At the GGA-PBEsol level, Au3Cu5Sn8 [Pm] shows a mean atomic volume of 20 Å^3/atom.